At the PBE+D3(BJ) level, Mg6Al3BS12 (Pm) (remark: doubtful: it includes the strain energy of another functional's geometry) shows an excess enthalpy over a mechanical mixture of Pnnm Mg3B2S6 and Pnnm Mg3Al2S6 of 5.819 meV per atom.